Simulation summary

- SrMg2Sn2 in I4/mmm: rev-vdW-DF2 volume 28.0 Å^3/atom